Simulation summary

A B vacancy paired with interstitial H in zinc-blende boron nitride (charge -1, spin 1/2, about Cs symmetry, nucleus: B with 4 N at 1.49 to 1.60 Å, 3.06 Å from the atom with the most spin, mean of 2 alike) was studied in r2SCAN on HSE06 geometries, where its quadrupole coupling eQVzz/h of ¹¹B equals -1.10 MHz and its net spin on the atom (in its Voronoi cell) equals -0.002 electrons.